Simulation summary

| crystal | system | theory | remark | result |
|---|---|---|---|---|
| TiO$_2$(110) (rutile, clean surface) | surface Ti atom (bonded to 5 O, and to Cl of the adsorbate; 1.3 Å below the adsorbate-free surface's top heavy atom; one of 2 alike) beside the adsorbed product of the step Si2Cl6 → SiCl3* + SiCl3* (SiCl3 = trichlorosilyl), at a coverage of 0.87/nm² | r2SCAN on r2SCAN+rVV10 geometries | the product may have lower forms | Bader charge of Ti (ground state) 2.30 e |
| clean C54-TiSi$_2$(001) | surface Ti atom (bonded to H and 8 Si; level with the adsorbate-free surface's top heavy atom) beside intact adsorbed SiH3(NiPr2), at a coverage of 0.64/nm² | r2SCAN on r2SCAN+rVV10 geometries | the thin slab distorts; the surface is metastable, as it has a lower form; a bond of the surface opens | Bader charge of Ti (ground state) 1.27 e; Bader charge of Ti (with the core hole, counting its charge) 0.87 e |